aqueous [Ti(C7H4O3)(OH)4]²⁻ (octahedral, singlet, ligand bound by 1 carboxyl O and 1 phenolic O; ligand, in any protonation state: salicylate) was studied in B3LYP-D4/C-PCM with no outer waters, where its bond length Ti–O(phenolic) equals 1.971 angstrom, its d(Ti–O_carboxyl) equals 2.085 angstrom, its shortest distance from Ti to a coordinated hydroxide oxygen equals 1.925 angstrom and its d_max(Ti–OH) equals 1.949 angstrom.